Simulation summary

| formula | space group | system | measured | functional | remark | result |
|---|---|---|---|---|---|---|
| cubic BaTiO3 | Pm-3m | +2.4% biaxial strain in the (111) plane | unstrained BaTiO3 (Pm-3m): band gap 3.41 eV (thermal gap from high-temperature equilibrium conductivity (above 600 C), conductivity minimum vs PO2) | HSE | - | calculated minimum direct energy gap 2.937 eV |
| rhombohedral PbZnS2 | No. 166 | at 6 GPa | - | LAK | - | average volume per atom 20.4 Å³ per atom |
| rhombohedral AlNbCSi | No. 160 | - | - | SevenNet-l3i5 (machine-learned potential) | doubtful: it relaxed to a cell whose proportions differ from the given one's by over 8% | average volume per atom 13.2 Å³ per atom |
| NbMoS4 | P-6m2 | +0.75% uniaxial strain along [11-20] | - | PBE+D3(BJ) | - | mean density of states in a window of roughly ±0.2 eV centred on EF 0.431 states/eV per atom; strain energy 0.444 meV atom⁻¹; uniaxial normal stress (compression negative) 1.301 GPa |
| hexagonal ordered ZnS0.5Se0.5 | No. 186 | +1% biaxial strain in the (0001) plane | - | Stillinger-Weber (force field) | without LO-TO splitting | top zone-centre optical mode 441 cm^-1 |
| ScGaN2 | R-3m | - | - | GGA-PBE | - | average volume per atom 10.6 Å³ per atom |
| rhombohedral ordered Sc0.5In0.5N | No. 160 | - | - | r²SCAN | - | effective mass of electrons 0.22 m₀ |
| monoclinic ordered In0.375Ga0.5Al0.125N | No. 6 | - | - | PET-OMat-S (machine-learned potential) | without LO-TO splitting | top zone-centre optical mode 676 cm^-1 |
| orthorhombic Sc2HfGeO7 | No. 36 | - | - | SevenNet-l3i5+D3(BJ) (machine-learned potential) | - | average volume per atom 11.8 Å³ per atom |
| monoclinic ordered Hf1.5Zr0.5TaN3 | No. 5 | - | - | GGA-PBE | - | lattice parameter along the a axis 9.282 Å; unit cell dimension b 5.358 Å; c lattice constant 6.309 Å; density ρ 13.02 g/cm^3; mean nearest-neighbor separation 2.228 Å; ∠(a, c) of the conventional cell 119.3 degrees |
| Hf3Zr3C4 | P3m1 | - | - | r²SCAN | - | average volume per atom 15.4 Å³ per atom |
| orthorhombic TaVCN | No. 25 | +1.5% uniaxial strain along [100] | - | MACE-MPA-0 (machine-learned potential) | - | average volume per atom 10.2 Å³ per atom |